DFT results

With DFT-PBE, we obtain for Pb2Pt3TeS (R3m) (under uniaxial strain of -1% in the [0001] direction) a ΔE vs. the undeformed cell of 0.279 meV atom⁻¹ and a uniaxial stress σ (positive in tension) of -0.500 GPa.
With MACE-MPA-0 (machine-learned potential), we obtain for Ge5Si3C2 (R3m) (+1.5% biaxial strain in the (0001) plane) a ΔE vs. the undeformed cell of 3.855 meV atom⁻¹ and a mean in-plane stress (negative in compression) of 2.324 GPa.
Calculations on A15 AuTa3 (Pm-3n) (biaxially strained by +3% in the (110) plane) with DFT-PBEsol (remark: doubtful) yield a ΔE vs. the undeformed cell of 27.39 meV atom⁻¹.
Calculations on NbTa2TiC4 (Cm) ((010) biaxial strain, ε∥ = +3%, ε⊥ = 0) with SevenNet-l3i5 (machine-learned potential) yield a ΔE vs. the undeformed cell of 40.38 meV atom⁻¹ and a mean in-plane stress (negative in compression) of 18.30 GPa.